Y3Au5 (space group #189), (10-10) facet, 18.9 Å thick film / DFT (PBEsol) / work function 3.53 eV
Mg3La4Y (space group #123), (110) facet, 5.4 Å thick film / vdW-DF-cx / work function 2.52 eV
La2SbSe (space group #166), (11-20) facet, 6.6 Å thick film / HSE06 hybrid DFT / work function 3.13 eV
Pd6AlSn2 (space group P-62m), (10-10) surface, 12.1 Å film / SG4 / work function 4.53 eV
Sc4GaC2Bi (space group #187), (11-20) facet, 5.0 Å thick film / HSE06 hybrid DFT / work function 3.43 eV
Au5Ag4Zn4 (space group #87), (110) facet, 7.1 Å thick film / r2SCAN meta-GGA / work function 3.99 eV
Hf5In2 (space group #12), (100) facet, 18.9 Å thick film / HSE12s / work function 3.64 eV
SrCu2As2 (space group #129), (100) facet, 8.5 Å thick film / HSE06 hybrid DFT / work function 4.19 eV
Ti3AuAl2 (space group #123), (110) facet, 6.0 Å thick film / r2SCAN+SOC / work function 4.17 eV
RuIr2NiAl4 (space group #99), (110) facet, 8.4 Å thick film / SOGGA / work function 4.93 eV
BiTeSe4 (space group #2), freestanding sheet, 2-layer / HSE06+D3(BJ) / work function 6.03 eV
TaSnSSe3 (space group #6), freestanding sheet, layer number N = 1 / HSE06+D3(BJ) (remark: doubtful) / work function 5.21 eV